formula, symmetry, functional, result
Sr2Ni3PtGe4, P-4m2, r2SCAN meta-GGA, electric field gradient V_zz at Sr 0.60 ×10²¹ V/m²; strontium electric field gradient (EFG) asymmetry parameter 0.99; magnitude of the Sr quadrupole coupling constant 4.42 MHz; maximum strontium nuclear quadrupole resonance (NQR) frequency 0.674 MHz
CaCoSi2, Cmcm, r2SCAN meta-GGA, electric field gradient V_zz at Ca -2.77 ×10²¹ V/m²; calcium electric field gradient (EFG) asymmetry parameter 0.79; magnitude of the Ca quadrupole coupling constant 2.73 MHz; maximum calcium nuclear quadrupole resonance (NQR) frequency 0.545 MHz; electric field gradient V_zz at Co -3.43 ×10²¹ V/m²; cobalt electric field gradient (EFG) asymmetry parameter 0.24
Ti2MnCo3, P-3m1, r2SCAN meta-GGA, electric field gradient V_zz at Mn 0.11 ×10²¹ V/m²; manganese electric field gradient (EFG) asymmetry parameter 0.00; magnitude of the Mn quadrupole coupling constant 0.845 MHz; maximum manganese nuclear quadrupole resonance (NQR) frequency 0.254 MHz
V2Cr6Mn, C2/m, r2SCAN meta-GGA, electric field gradient V_zz at V -0.99 ×10²¹ V/m²; vanadium electric field gradient (EFG) asymmetry parameter 0.77; magnitude of the V quadrupole coupling constant 1.24 MHz; maximum vanadium nuclear quadrupole resonance (NQR) frequency 0.249 MHz; electric field gradient V_zz at Mn -2.06 ×10²¹ V/m²; manganese electric field gradient (EFG) asymmetry parameter 0.62